compound  space group  case  functional  remark  result
TlPdF3  Pm-3m  neutral F-site vacancy (V_F), 40-atom cell  mTASK  -  DOS near E_F (about ±0.4 eV) 0.268 states/eV per atom
TaMoS2Se2  P3m1  -  r2SCAN+rVV10  -  a-axis length 3.316 Å; lattice parameter c 25.35 Å
TlGaF6  R-3  Si substituting for Ga, 1 in 4  DFT (LDA)  doubtful  total magnetization of the cell 0.000 μ_B; maximum local spin moment 0.000 μ_B
TiGe2O6  C222  -  revTPSS  -  E_form -2.05 eV atom⁻¹
Ti2Ni2Zn3  R-3m  Co substitutional on Ni (Co_Ni), 1 in 8  DFT-r2SCAN  -  substitutional energy 0.31 eV
wurtz-stannite MgCu2SiS4  -  Se substitutional on Mg (Se_Mg), 1 in 4  DFT-HSE06  -  a-axis length 7.764 Å; unit-cell parameter b 6.373 Å; lattice parameter c 6.227 Å; average distance from the impurity site to the 4 nearest atoms 2.661 Å; relative change in volume per atom 1.492 %
Mg4CuIn  C2/c  -  DFT-r2SCAN  -  minimum atomic pair distance r_min 2.637 Å
VRh5  -  thin (010)-oriented layer, about 11 Å thick  DFT-HSE06  -  DOS near E_F (about ±0.2 eV) 0.636 states/eV per atom
FeB-type hafnium monosilicide(001) surface  -  10.4 Å film  optB86b-vdW  -  DOS near E_F (about ±0.2 eV) 0.628 states/eV per atom
Al2S2Se  C2/m  -  rVV10  -  volume per atom 22.1 A^3/atom
MgB2C2(001) surface  Pnnm  8.3 Å film  DFT-r2SCAN  -  surface energy 2.61 J m-2
ZnSbI  Cmcm  -  rVV10  -  E_form -0.46 eV atom⁻¹
Nb8Ir  I4/mmm  -  DFT-HSE06  doubtful: it includes the strain energy of another functional's geometry  E_form -0.23 eV atom⁻¹
ordered Mg0.5Zn0.5Pd  I4/mmm  neutral N at an interstitial site (N_i), 32-atom cell  DFT-HSE06  -  DOS near E_F (about ±0.4 eV) 0.196 states/eV per atom
ordered Sc2In0.5Al0.5  -  thin (11-20)-oriented layer, about 7 Å thick, with Ga for the outermost Al  DFT-PBEsol  -  average nearest-neighbor distance 2.892 Å; distance between the outermost atomic planes 5.133 Å; shortest interatomic distance between a substituted site and the remainder of the film 2.702 Å
Ir2Si(110) surface  Fm-3m  11.9 Å film  DFT-HSE06  doubtful: it includes the strain energy of another functional's geometry  surface energy 2.23 J m-2